Al₂GaInN₁₂Sc₈ (P1̄, #2) by r²SCAN+rVV10 (remark: doubtful: it includes the strain energy of another functional's geometry) -> energy of mixing ΔE_mix (reference states: Sc₄InAlN₆ and Sc₄GaAlN₆, both in space group C2/m) 5.513 meV per atom